HSE06 hybrid DFT gives Rb2UNpN4 (space group P2/m) a theoretical band gap of 1.23 eV.
HSE06 hybrid DFT predicts that Ba3InSe4Br (space group I4/mcm) has a theoretical band gap of 3.15 eV.
HSE06 hybrid DFT gives PtGeSi (space group P21/c) a theoretical band gap of 0.00 eV.
r2SCAN meta-GGA gives La2Pd4In3 (space group Cmce) a theoretical band gap of 0.00 eV.
r2SCAN meta-GGA predicts that La5AuGe3 (space group P-62m) has a theoretical band gap of 0.00 eV.
HSE06 hybrid DFT gives Na2LiIrBr6 (space group R3) a theoretical band gap of 3.42 eV.
HSE06 hybrid DFT predicts that gold sesquioxide (space group Fdd2) has a theoretical band gap of 2.52 eV.
HSE06 hybrid DFT gives Fe2Ni8Si (space group C2/m) a theoretical band gap of 0.00 eV.